Formula	Space group	Case	Theory	Remark	Result
gas-phase dissociative ionization e⁻ + Hdmae → NMe2 + CH2CH2OH⁺ (rearranged) + 2 e⁻	-	parent molecule: 2-dimethylaminoethanol	CCSD(T)//ωB97X-D3(BJ)	-	thermochemical threshold at 0 K 9.86 eV
Ti–N bond cleavage in Ti(OH)3-NHTi(OH)3 (a cluster model of an oxidized titanium nitride surface) by HF2⁻ in aqueous solution	-	pathway with the entering group first bound to the metal, at 1 M etchant with 3 more explicit waters	ωB97M-V/SMD//B3LYP-D4	this method missed its lab check; the change with temperature is unreliable; the metal has fewer neighbors than in many solids, so may react far more easily than its film; the metal may hold too few waters; ωB97M-V's barriers on metals are below measured ones; forms with a further bridge, which can be much lower, were left out	largest free energy barrier at 80 °C measured from the reactants or any preceding minimum 38.1 kJ mol⁻¹; log10 of the pseudo-first-order Eyring rate constant per bond in s⁻¹ at 80 °C and 1 mol/L etchant 7.2
SiO2 on the polar faces of 4H-SiC	-	C atom (bonded to 1 C at 1.38 Å and 2 Si at 1.84 to 1.87 Å; bonded to the added C; 3.3 Å into the 4H-SiC from the interface at the C face (000-1) of 4H-SiC) at interstitial C (charge 0; 2.4 Å into the 4H-SiC from the interface at the C face (000-1) of 4H-SiC) in a stack	HSE	one small model of the interface	net charge on C from ground-state IAO population analysis -0.68 e
aqueous conversion of [Ce(NO3)(OH)(H2O)6]⁺ (distorted tricapped trigonal prismatic, doublet, ligand bound by 2 O) to [Ce(NO3)(OH)(H2O)4]⁺ (pentagonal bipyramidal, doublet, ligand bound by 2 O)	-	balanced by liquid water; ligand, in any protonation state: nitrate	ωB97M-V/SMD//B3LYP-D4 with no outer waters	not checked against measurements	standard Gibbs energy change at 25 °C 10.5 kJ mol⁻¹
OH-terminated m-HfO2(-111) (terminal OH: 2.3 nm⁻², bridging OH: 2.3 nm⁻²)	-	C atom (bonded to 3 H and Al; C-Al 1.95 Å) of intact adsorbed AlMe2Cl, at a coverage of 0.76/nm²	HSE06 ΔSCF on r2SCAN+rVV10 geometries	not checked against measurements	C 1s photoelectron binding-energy shift ΔE_b, taking C bonded to 3 H and Al in gaseous AlCl(CH3)2 as zero -1.79 eV
O-precovered Ru(0001) (0.25 ML, hcp sites, 2×2)	-	surface Ru atom (bonded to 9 Ru, and to O and C of the adsorbate; 1.2 Å below the adsorbate-free surface's top heavy atom; one of 2 alike) beside the adsorbed product of the step Ru(dmbd)(CO)3 → Ru(dmbd)(CO)2* + CO* (dmbd = 2,3-dimethylbutadiene), at a coverage of 0.99/nm²	r2SCAN+rVV10	the product may have lower forms	minimum Ru–Ru bond length 2.55 Å; length of the longest ruthenium–ruthenium bond 2.73 Å; Ru–O(ads) bond length 2.18 Å; Ru–C(ads) bond length 2.29 Å
Mo(NH)(PF3)2 adsorbed on the Mo/N-terminated (001) surface of β-Mo2N	-	-	RPBE//rev-vdW-DF2	the same calculation in rev-vdW-DF2 missed its lab check	E_form (ref. Mo(s), HF(g), PH3(g), NH3(g), H2(g)) -2.57 eV
α-cristobalite SiO2(101) with 4.9 single silanols per nm²	-	etch step (*O)3Si(OCH3) + HCl(g) → (*O)2SiCl(OCH3) + *OH (HCl breaking the Si-O back bond), 1.63 nm² cell	r2SCAN+rVV10	-	HOMO level of the slab before the etch step (E_vac = 0) -7.68 eV; slab LUMO energy vs. vacuum before the reaction step -1.42 eV; difference in outward supercell dipole between the transition state and the starting surface (TS minus surface) -0.20 e Å
gaseous AuCl(PH3)	-	name: chloro(phosphine)gold	ωB97M-V//ωB97X-D3(BJ)	the ion may have a lower form	H 1s component of the MO hosting the attached electron after geometry relaxation of the anion 28 %; Au 6s component of the MO hosting the attached electron after geometry relaxation of the anion 22 %; P 3p component of the MO hosting the attached electron after geometry relaxation of the anion 21 %; P 3s component of the MO hosting the attached electron after geometry relaxation of the anion 7 %; Cl 3p component of the MO hosting the attached electron after geometry relaxation of the anion 7 %; residual weight of the relaxed anion's extra-electron orbital after projecting out the occupied free-atom shells 13 %
the reaction MoF6* + B* → MoF5* + BF* on Mo(110) precovered with 23.2 B per nm²	-	1.12 nm² cell	harmonic transition-state theory on r2SCAN+rVV10//rev-vdW-DF2	the same calculation in rev-vdW-DF2 missed its lab check on clean surfaces' barriers; a ligand has nearly left the adsorbed molecule; only an estimate, as no saddle converged	log10 of the reverse rate constant in s⁻¹ at 300 °C, per site at unit coverages -4.3
clean m-HfO2(-111)	-	reaction Hf(hfac)3* + Hhfac(g) → Hf(hfac)4* + H* (on O) at a top Hf atom (originally bonded to 6 O), 1.31 nm² supercell	r2SCAN+rVV10	not checked against measurements; a state may be metastable; crowded by its periodic images	reaction energy of the ligand uptake step -1.34 eV
amorphous InGaZnO_x (In/Ga/Zn molar ratio 5/1/3)	-	In atom (bonded to 6 O; 3.46 Å from the defect) at an O vacancy (charge 0; the missing O was bonded to 3 In and 1 Ga; nearest metals In at 2.0 Å, In at 2.1 Å, In at 2.3 Å, Ga at 2.6 Å and In at 3.5 Å)	HSE06 on r2SCAN geometries	such values missed their lab check, which had only other elements; a learned potential made the glass; it may ionize in a larger cell	¹¹⁵In NQCC (C_Q) -160 MHz
MgO	Fm-3m	Bi on Mg's site	r²SCAN	the spin is unsure	unpaired electron count at charge +3 0.0; unpaired electron count at charge +2 1; unpaired electron count at charge +1 0.0; unpaired electron count at charge 0 1; m_loc(Bi), q = +2, PAW-sphere projection 0.16 Bohr magnetons; m_loc(Bi), q = 0, PAW-sphere projection 0.36 Bohr magnetons
added Ge atom in a-SiN:H (H content 20 at.%)	-	charge state q = 0, arithmetic mean over cells	r²SCAN	the glass is a bond-switching model	Q_Bader(Ge) at the saddle point of the migration path 0.80 e; total magnetic moment at the transition state of migration 0 Bohr magnetons; minimum Ge–neighbour separation at the saddle point of the migration path 1.70 Å; strain energy of the glass at the transition state of migration 4.82 eV
3C-SiC	No. 216	iron dopant on a carbon site, charge state 0, off-center Fe resembling a vacancy-interstitial pair, defect density 1e20 cm⁻³	PBEsol (partly with r2SCAN force constants) + T-matrix and Boltzmann transport	the same calculation in r2SCAN missed its lab check; may not be converged in the phonon mesh; from a small supercell, whose images affect the defect strongly; rough, as a distortion around the defect is nearly unstable	phononic thermal conductivity k_ph at 200 K 182 W m⁻¹ K⁻¹; phononic thermal conductivity k_ph at 400 K 126 W m⁻¹ K⁻¹; phononic thermal conductivity k_ph at 600 K 97.6 W m⁻¹ K⁻¹
2×1-reconstructed clean Si(001) surface at +1.5% biaxial in-plane strain	-	reaction Ge2H6(g) → GeH3* + GeH3* (dissociative adsorption; the two halves go to facing atoms of two dimer rows) at whichever two nearby dimer atoms give the lowest path (bare Si and bare Si), 2.44 nm² supercell	r2SCAN+rVV10	not checked against measurements; the path was followed in a higher electronic state	reaction energy relative to the separated reactants -2.40 eV
the aqueous cleavage of the Ge-O bond of Ge(OH)3-OSiH3 (a cluster model of SiGe's oxide) by HO2⁻ (keeping its O-O bond)	-	3 further explicit waters, etchant at 1 mol/L, associative path	LC-ωPBE-D3(BJ)/SMD//B3LYP-D4	this method missed its lab check	Gibbs free energy of association of the separated reactants into the reactant complex at 25 °C -2.2 kJ mol⁻¹; relative Gibbs energy of TS1 (Ge-O formation, 25 °C, separated reactants taken as zero) 21.9 kJ mol⁻¹; free energy ΔG of the reaction intermediate referenced to infinitely separated reactants (adduct, 25 °C) -14.3 kJ mol⁻¹; G(TS2) − G(separated reactants) for the Ge–O bond-breaking step at 25 °C 28.9 kJ mol⁻¹; G(product complex) − G(separated reactants) at 25 °C 4.4 kJ mol⁻¹
gaseous Si2	-	name: disilicon	ωB97M-V//ωB97X-D3(BJ)	-	Si 3p weight in the hole orbital created by vertical ionization 78 %; Si 3s weight in the hole orbital created by vertical ionization 15 %; ionized-orbital character not attributable to occupied free-atom shells (vertical ionization) 8 %; r_rms (ionized orbital, vertical ionization) 2.1 Å
P–Pd pair (neutral atoms, isolated)	-	lowest electronic state found, relative to the separated-atom limit	scalar-relativistic CCSD(T)	not checked against measurements	energy relative to the separated atoms at R = 0.6 Å 728.5 eV; energy relative to the separated atoms at R = 0.7 Å 443.7 eV; energy relative to the separated atoms at R = 0.8 Å 276.1 eV; energy relative to the separated atoms at R = 0.9 Å 166.6 eV; energy relative to the separated atoms at R = 1 Å 99.75 eV; energy relative to the separated atoms at R = 1.1 Å 60.07 eV
Σ5 (430)/(100)[001] asymmetric tilt grain boundary in fluorite CoSi2	-	-	GGA-PBEsol	not checked against measurements; may include another fault beside the boundary; a lower structure may exist	grain boundary formation energy 0.952 J m-2
gaseous FeCl2(CO)2⁺	-	sextet, cation of: dicarbonyldichloroiron	ωB97X-D3(BJ)	a ground state's spin is unsure	iron–chlorine distance (centre to ligand) 2.083 Å; iron–carbon distance (centre to ligand) 2.226 Å; C–Fe–C valence angle 108 °; angle between the Fe–C and Fe–Cl bonds 106 °; Cl–Fe–Cl valence angle 125 °
BSG (Si30B8O72, B:Si = 4:15)	-	reaction B-O + H2O → B-OH + H-O of one molecule with one B-O bond, at a single typical bond 1.36 Å long, where the attacked boron has 3 B–O bonds and the leaving oxygen has 1 O–B and 1 O–Si bonds 150° apart	r2SCAN+rVV10	this method missed its lab check on reaction energies; the glass is a bond-switching model	reaction free energy (25 °C, 1 bar of each gas) 0.24 eV; reaction free energy (400 °C, 1 bar of each gas) 0.85 eV; reaction free energy (900 °C, 1 bar of each gas) 1.62 eV
orthorhombic antipolar Hf0.75Zr0.25O2 (space group No. 61, Pbca) containing uncompensated oxygen vacancies on 3.12% of the O sublattice	-	zero pressure, one Hf24Zr8O62 SQS	r²SCAN	not checked against measurements	smallest pseudocubic lattice constant 5.017 Å; length of the middle pseudocubic axis 5.054 Å; longest pseudocubic lattice parameter 5.238 Å
amorphous In-Ga-Zn oxide (In:Ga:Zn = 1:3:2)	-	O atom (bonded to 1 In, 1 Ga and 1 Zn; to 1 In, 1 Ga and 2 Zn without the defect; 1.61 Å from the defect) at interstitial H (charge +1; as a hydroxyl; nearest metals Zn at 2.2 Å, Zn at 2.4 Å, Ga at 2.4 Å, Zn at 2.5 Å and Zn at 2.5 Å)	LAK on r2SCAN geometries	such values missed their lab check; a learned potential made the glass; the sign means little, as η is near 1	oxygen-17 quadrupolar coupling C_Q 3.64 MHz